{"formula": "SrAg2Ge2", "sg": "I4/mmm", "case": "averaged over orientations, single crystal with fully diffuse surfaces", "xc": "RPBE + a Boltzmann size-effect model", "remark": "not checked against measurements; its bulk resistivity comes from a calculation that missed its lab check", "square-wire resistivity at 295 K and 5 nm linewidth [μΩ cm]": 50.4, "square-wire resistivity at 295 K and 10 nm linewidth [μΩ cm]": 33.1, "square-wire resistivity at 295 K and 20 nm linewidth [μΩ cm]": 24.4, "square-wire resistivity at 295 K and 50 nm linewidth [μΩ cm]": 19.3}
{"formula": "1,2,4-triazole adsorbed on 4H-SiC(0001), with one OH on each top Si atom", "case": "adsorbed as the whole molecule, 1.02 per square nanometre", "xc": "RPBE-D3//r2SCAN+rVV10", "remark": "not checked against measurements; an idealized termination", "electronic adsorption energy ΔE_ads, exothermic negative [eV]": -0.47}